DFT results

With r2SCAN, we obtain for hexagonal thallium bismuth sulfide (TlBiS<sub>2</sub>) [P6<sub>3</sub>/mmc, No. 194] an electron mass in the lightest direction of 0.20 mₑ, an electron mass in the heaviest direction of 0.23 mₑ, a density-of-states mass of the electrons of 0.46 mₑ, an electrons' distance to the next band at their edge of 1.11 eV, an electrons' least distance to the next band, among the states near their edge of 0.68 eV and a hole mass in the lightest direction of 0.23 mₑ.